Computed values

Calculations on an isolated Sb adatom on clean β-Si₃N₄(0001) with r2SCAN+rVV10 (remark: the surface is metastable, as it has a lower form) yield a distance to the nearest N atom (at its lowest site) of 2.10 Å, a height above the clean surface's outermost atom (at its lowest site) of 1.03 Å, a Bader charge (at its lowest site) of 0.90 e and a magnitude of its Hirshfeld spin moment (at its lowest site) of 0.04 μB.

Calculations on a single Fe_ad on clean W₂N(001) (β-Mo₂N type, tetragonal) with rev-vdW-DF2 (remark: the surface is metastable, as it has a lower form) yield a distance to the nearest N atom (at the easiest hop's saddle) of 2.36 Å, a height above the clean surface's outermost atom (at the easiest hop's saddle) of 1.63 Å, a Bader charge (at the easiest hop's saddle) of 0.03 e and a magnitude of its Hirshfeld spin moment (at the easiest hop's saddle) of 2.97 μB.